r2SCAN meta-GGA run on MgIn₂SnO₆ in R3, No. 146 (remark: without LO-TO splitting) finished: top optical phonon = 636 cm-1
DFT-LDA run on ordered Mg₀.₂₅Cd₀.₇₅S₀.₇₅Se₀.₂₅ in P3m1, No. 156, under 3 GPa (remark: without LO-TO splitting) finished: top optical phonon = 355 cm-1
HISS run on B₃P₂N in P3m1, No. 156 (remark: without LO-TO splitting) finished: top optical phonon = 1178 cm-1
rVV10 run on Sb₂Se₂Te in R3m, No. 160, -2% uniaxial deformation along [0001] (remark: without LO-TO splitting) finished: top optical phonon = 176 cm-1
HSE06 hybrid DFT run on ordered VW₀.₅Mo₀.₅ in Fm3̄m, No. 225 (remark: without LO-TO splitting) finished: top optical phonon = 301 cm-1
r2SCAN meta-GGA run on Mo6As5P in P-62m (remark: without LO-TO splitting) finished: top optical phonon = 362 cm-1
HSE06 hybrid DFT run on ScY₄N₅ in I4/m, No. 87 (remark: without LO-TO splitting) finished: top optical phonon = 519 cm-1
rVV10 run on WSn2S5Te in P3m1 (remark: without LO-TO splitting) finished: top optical phonon = 384 cm-1
HSE06 hybrid DFT run on ordered Cd₀.₄Hg₀.₄Zn₀.₂S in I4̄m2, No. 119, -1.5% biaxial strain parallel to (001), zero out-of-plane strain (remark: without LO-TO splitting) finished: top optical phonon = 311 cm-1
DFT (PBEsol) run on NbPtCu in P6̄m2, No. 187 (remark: without LO-TO splitting) finished: top optical phonon = 251 cm-1
PET-OMat-S (machine-learned potential) run on LaPdSi in I4₁md, No. 109, +0.75% uniaxial deformation along [110] (remark: without LO-TO splitting) finished: top optical phonon = 293 cm-1
DFT (PBEsol) run on Cs₂SeF₂Cl₄ in I4/mmm, No. 139, +1.5% uniaxial deformation along [110] (remark: without LO-TO splitting) finished: top optical phonon = 450 cm-1